First-principles data

DFT-r2SCAN predicts that a neutral Ga monovacancy (site 2 of 2) in Al1 Ga1 Sb2 (space group #115) (supercell size: 48 atoms) has an average outward displacement of the defect's nearest neighbors of -0.263 Å and a largest displacement magnitude among host-lattice atoms of 0.276 Å. DFT-r2SCAN predicts that an Ag substitutional on Cu in Cu2 Ni1 Te4 Zn1 (space group #121) (site fraction 1/8) has a ΔE_sub of 0.23 eV.